* InIrRuTi [F-43m, no. 216]: HSE (remark: doubtful) calculated bandgap 0.30 eV
* SnZrHf [P4/nmm, no. 129]: r2SCAN+SOC DOS within ~0.2 eV of E$_{F}$ 0.700 states/eV per atom
* half-Heusler IrNbGe [F-43m, no. 216]: HSE calculated bandgap 1.34 eV
* Mo$_{5}$Er [P4/mmm, no. 123]: PET-OMat-S (machine-learned potential) (remark: without LO-TO splitting) highest Γ-point phonon frequency 244 cm-1
* TlCsSe [P4/nmm, no. 129]: GGA-PBEsol (remark: doubtful) harmonic mean of the directional hole effective masses 1.219 mₑ
* ZrSSe [Pnma, no. 62]: GW (G0W0 from r2SCAN) calculated bandgap 1.44 eV; vs lab value: ZrSSe (P-3m1): band gap 1.46 eV (single crystal, n-type, approximate)
* Ga$_{2}$Ru$_{3}$Sr [P6/mmm, no. 191]: PET-OMat-S (machine-learned potential) cell volume per atom 18.0 Å^3/atom
* ordered CuIn$_{0.5}$Ga$_{0.5}$ [P4/mmm, no. 123]: HSE (remark: doubtful) average band velocity magnitude at E$_{F}$ 10.21 10⁵ m/s
* ZnAgZr$_{2}$ [Pmm2, no. 25]: HSE DOS within ~0.2 eV of E$_{F}$ 0.645 states/eV per atom, average band velocity magnitude at E$_{F}$ 4.412 10⁵ m/s
* NiNbB$_{4}$ [Cmmm, no. 65], keeping the ZrNiB$_{4}$ lattice: HISS calculated bandgap 0.00 eV
* ZnSrO$_{2}$ [P3$_{1}$21, no. 152]: MACE-MPA-0 (machine-learned potential) (remark: without LO-TO splitting) highest Γ-point phonon frequency 563 cm-1
* Ag$_{2}$ZnLu$_{3}$Li$_{3}$ [P-6, no. 174]: GGA-PBEsol DOS within ~0.4 eV of E$_{F}$ 0.814 states/eV per atom, Voigt–Reuss–Hill shear modulus 15.32 GPa, Young's modulus E in the Hill approximation 41.98 GPa, maximum zone-centre vibrational frequency of the computational cell 400.4 cm-1, enthalpy of mixing ΔH$_{mix}$ from the P-62m end members LiLuZn and LiLuAg 4.019 meV per atom, polycrystalline Poisson's ratio ν (Hill average) 0.370
* Sn$_{3}$Se$_{4}$TeS [Cm, no. 8], keeping the Pt$_{3}$Se$_{4}$TeS lattice: r2SCAN+rVV10 DOS within ~0.2 eV of E$_{F}$ 0.163 states/eV per atom
* WVCN [P3m1, no. 156], +1.6% [11-20] uniaxial strain, lateral dimensions fixed: PBEsol+DMFT max. long-lived d moment (PM state) 0.099 Bohr magnetons, largest instantaneous d-shell moment m$_{inst}$ 1.734 Bohr magnetons, quasiparticle mass enhancement factor m*/m$_{b}$ 1.190
* HgGa4Sb4Te [R3m], +2% uniaxial strain along [11-20]: HSE calculated direct band gap 0.381 eV, total energy per atom referenced to zero strain 2.931 meV per atom, longitudinal stress in uniaxial tension (+) or compression (−) 1.548 GPa
* zinc-blende BeSe [F-43m, no. 216], under biaxial strain of +1% in the (001) plane, other dimensions fixed: DSH+SOC calculated bandgap 3.79 eV; vs lab value: unstrained BeSe (F-43m): band gap 4.2 eV
* AlCo$_{3}$Mn$_{2}$ [Cmmm, no. 65], (100) biaxial strain, ε = +0.75%: r2SCAN+rVV10 net spin moment 1.35 μB/atom
* ScLa$_{2}$SbTe$_{6}$ [Cm, no. 8]: DFT-LDA harmonic mean of the directional hole effective masses 0.547 mₑ
* Cs$_{3}$F$_{2}$Cl [P-3m1, no. 164]: GGA-PBEsol compression modulus 21 GPa
* HfRb$_{2}$Br$_{6}$ [I4/m, no. 87]: GGA-PBEsol total (electronic + ionic) dielectric constant 8.6
* ordered In$_{0.5}$Ga$_{0.5}$I$_{3}$ [C2, no. 5]: r2SCAN+D3(BJ) (remark: without LO-TO splitting) highest Γ-point phonon frequency 176 cm-1
* L12 Cu$_{3}$Al, at p = 3 GPa: HSE calculated bandgap 0.00 eV
* CuLa$_{2}$LiO$_{2}$Te$_{2}$ [P-4m2, no. 115]: MACE-MPA-0 (machine-learned potential) Voigt–Reuss–Hill shear modulus 31.63 GPa, Young's modulus E in the Hill approximation 81.66 GPa, second-order elastic constant C$_{11}$ 126.4 GPa, second-order elastic constant C$_{12}$ 38.86 GPa, second-order elastic constant C$_{13}$ 44.23 GPa, second-order elastic constant C$_{33}$ 85.95 GPa
* NiFeP [P-62m, no. 189], applied [11-20]–[0001] shear of +3.6%: r²SCAN DOS within ~0.2 eV of E$_{F}$ 0.610 states/eV per atom, DOS spin polarization near E$_{F}$ -35.90 %, largest on-site spin moment 2.383 Bohr magnetons, total energy per atom referenced to zero strain 3.917 meV per atom, shear stress σ$_{s}$ 3.185 GPa
* Cd$_{2}$MgO$_{3}$ [P-3m1, no. 164], (0001) biaxial strain, ε = +0.75%: GGA-PBEsol total energy per atom referenced to zero strain 0.863 meV per atom, average of the two in-plane principal stresses (tension taken as positive) 1.740 GPa
* InCd$_{2}$SbO$_{6}$ [R3, no. 146]: DFT-LDA calculated bandgap 0.85 eV
* MnCaBr$_{4}$Cl$_{2}$ [C2, no. 5]: r2SCAN+rVV10 formation enthalpy -1.63 eV/atom
* In$_{3}$P$_{2}$As [Imm2, no. 44]: GGA-PBEsol (remark: without LO-TO splitting) highest Γ-point phonon frequency 322 cm-1
* ordered Si$_{2.5}$Ge$_{1.5}$C [Cm, no. 8]: r2SCAN+rVV10 cell volume per atom 16.0 Å^3/atom
* InVTiC [P-3m1, no. 164]: HSE (remark: doubtful: it includes the strain energy of another functional's geometry) formation enthalpy -0.63 eV/atom
* Sc3Se2S [Immm]: HSE softest optical mode frequency at q = 0 (negative if unstable) 94.70 cm-1
* ordered Cd$_{0.4}$Mg$_{0.4}$Zn$_{0.2}$Se [R3m, no. 160]: optB86b-vdW calculated bandgap 0.97 eV